Simulation summary

compound; symmetry; method; E_hull [meV/atom]; energy of cohesion [eV per atom]; mass density [g/cm^3]; formation energy with SOC [eV per atom]; experiment
alpha-caesium tin bromide; -; r2SCAN+rVV10; 6; 3.09; 4.24; -1.343; -
tetragonal Ag2HgSnS4; I-42m, no. 121; r2SCAN+rVV10; 21; 3.15; 5.66; -0.289; Ag2HgSnS4 (orthorhombic): density 5.774 g/cm³ (calculated from lattice parameters, X-ray)